Computed values

formula & space group & case & functional & remark & defect formation enthalpy ΔH_f [eV] \\
\hline
Mg14ZnGa & P-6m2 & neutral Mg vacancy (next to 12 Mg), 48-atom cell, from the pure elements & PBEsol & doubtful & 0.67 \\
GaIn3N2As2 & Cmm2 & As_N^{0}, 32 atoms per supercell, pure elements as reference & PBEsol & - & -0.83 \\
HfGeSi2O8 & Immm & neutral O vacancy (next to 1 Ge, 1 Hf and 1 Si), 36-atom cell, from the pure elements & PBEsol & - & 4.26 \\
Pd2AgSe4 & Fd-3m & neutral Se vacancy, 56-atom cell, from the pure elements & optB86b-vdW & doubtful: it includes the strain energy of another functional's geometry & 1.36 \\
Ni4Pt3Co2 & C2/m & V_Pt^{0} (next to 3 Co, 7 Ni and 2 Pt), 36 atoms per supercell, pure elements as reference & r2SCAN & doubtful: it includes the strain energy of another functional's geometry & 1.83 \\
ScPoBr & Pmmn & neutral Po-on-Sc antisite, 24-atom cell, from the pure elements & rVV10 & - & 3.87 \\
PdAg & P-6m2 & neutral N interstitial, 36-atom cell, Pd-rich & HSE06 & doubtful: it includes the strain energy of another functional's geometry & 2.28 \\
AlZr4N2 & Cmcm & V_Zr^{0} (3-fold site), 28 atoms per supercell, pure elements as reference & PBEsol & doubtful: it relaxed to a cell whose proportions differ from the given one's by over 8% & 2.87 \\
Hg6S2Se3Te & P-4m2 & V_S^{0}, 24 atoms per supercell, pure elements as reference & r2SCAN & - & 1.00 \\
SnZr4C2Se & P-6m2 & V_Zr^{0} (site 2 of 2), 32 atoms per supercell, pure elements as reference & PBEsol & doubtful & 4.89 \\
ordered Mg0.25Zn0.75O & Cmmm & Zn_Mg^{0}, 32 atoms per supercell, pure elements as reference & optB86b-vdW & doubtful: it includes the strain energy of another functional's geometry & 3.03 \\
Nb3Ti4 & P2_1/m & V_Ti^{0} (site 1 of 4), supercell size: 28 atoms, chemical potential limit: Nb-rich & HSE06 & doubtful: it includes the strain energy of another functional's geometry & 1.80 \\
TaIrCoAl & P4mm & neutral Al-on-Ta antisite, 32-atom cell, from the pure elements & SevenNet-0 (machine-learned potential) & - & -0.46 \\
GeSi4C4Sn & I-4 & Si_Sn^{0}, 40 atoms per supercell, pure elements as reference & r²SCAN+rVV10 & - & -0.93 \\
AlAgCoTi & P4mm & Al_Ag^{0}, 32 atoms per supercell, pure elements as reference & PET-OMat-S (machine-learned potential) & - & -0.27 \\
Pt6MnMg5 & Immm & V_Pt^{0} (next to 6 Mg, 2 Mn and 4 Pt), 24 atoms per supercell, pure elements as reference & r²SCAN+rVV10 & doubtful: it includes the strain energy of another functional's geometry & 2.23 \\